First-principles data

crystal; symmetry; method; result
monoclinic TaAgBaS4; P2_1/m; r2SCAN+rVV10; band centre from the valence band top (filled shells, S 3p) -2.28 eV
alpha-MoCl3; -; r2SCAN+U+rVV10 shifted to the HSE06 gap; "onset of direct absorption at 1 per μm 3.74 eV; theoretical onset above band gap 0.17 eV; onset of direct absorption at 10 per μm 3.86 eV; direct absorption at 589 nm 0.00 per μm; efficiency of an ideal solar cell 0.5 μm thick by direct absorption 0.5 %"
orthorhombic Ag4Sc5Si6; Immm; r2SCAN meta-GGA; volume 17.6 Å³ per atom
monoclinic PuNaRb2O4; P2/m; r2SCAN+U; sizes of spin moments (with spin-orbit coupling, Pu) 2.57 μB